Within r²SCAN, SnSc in I4₁/amd is found to have an average Bader charge of Sc of 1.39 e and an average Bader charge of Sn of -1.39 e.
NbTe₄Br in C2/c was studied in r²SCAN+rVV10, where its average Bader charge of Nb equals 1.23 e, its average Bader charge of Te equals -0.18 e and its average Bader charge of Br equals -0.53 e.
Within r²SCAN, GaAu₄Sr₂Ge₃ in P4̄m2 is found to have an average Bader charge of Sr of 1.44 e, an average Bader charge of Au of -0.89 e, an average Bader charge of Ga of 0.39 e and an average Bader charge of Ge of 0.09 e.
Within r²SCAN+rVV10, In₂GeS in I4̄2d is found to have an average Bader charge of In of 0.78 e, an average Bader charge of Ge of -0.56 e and an average Bader charge of S of -1.00 e.
Within r²SCAN, ZrB in Pnma is found to have an average Bader charge of Zr of 1.34 e and an average Bader charge of B of -1.34 e.
Within r²SCAN, CsCuH2 in R-3m is found to have an average Bader charge of Cs of 0.73 e, an average Bader charge of Cu of 0.25 e and an average Bader charge of H of -0.49 e.
Within r²SCAN, Li6Pd2O7 in P-1 is found to have an average Bader charge of Li of 0.90 e, an average Bader charge of Pd of 1.45 e and an average Bader charge of O of -1.18 e.
Ca₃LiCs₄Br₁₂ in Im3̄m was studied in r²SCAN+rVV10, where its average Bader charge of Cs equals 0.87 e, its average Bader charge of Li equals 0.91 e, its average Bader charge of Ca equals 1.54 e and its average Bader charge of Br equals -0.75 e.
Ta₃La₂O₈S₂ in Pnnm was studied in r²SCAN, where its average Bader charge of La equals 2.19 e, its average Bader charge of Ta equals 2.75 e, its average Bader charge of O equals -1.29 e and its average Bader charge of S equals -1.16 e.
Within r²SCAN, SnTi₄Se₈ in R3̄m is found to have an average Bader charge of Ti of 1.67 e, an average Bader charge of Sn of 1.15 e and an average Bader charge of Se of -0.98 e.
Within r²SCAN+rVV10, Sr₃KBr₇ in Cmcm is found to have an average Bader charge of K of 0.84 e, an average Bader charge of Sr of 1.62 e and an average Bader charge of Br of -0.81 e.
SnHgK₂S₄ in C2 was studied in r²SCAN+rVV10, where its average Bader charge of K equals 0.83 e, its average Bader charge of Hg equals 0.58 e, its average Bader charge of Sn equals 1.56 e and its average Bader charge of S equals -0.95 e.
Within r²SCAN, RhFeMnSi in F4̄3m is found to have an average Bader charge of Mn of 0.72 e, an average Bader charge of Fe of 0.00 e, an average Bader charge of Rh of -1.00 e and an average Bader charge of Si of 0.28 e.
Mn₃C₂ in Pnma was studied in r²SCAN, where its average Bader charge of Mn equals 0.94 e and its average Bader charge of C equals -1.40 e.
Within r²SCAN, PtRhNiSc in Pmmm is found to have an average Bader charge of Sc of 1.62 e, an average Bader charge of Ni of -0.01 e, an average Bader charge of Rh of -0.59 e and an average Bader charge of Pt of -1.02 e.
Within r²SCAN, Nb₂Am₂O₇ in Cmc2₁ is found to have an average Bader charge of Am of 1.84 e, an average Bader charge of Nb of 2.71 e and an average Bader charge of O of -1.30 e.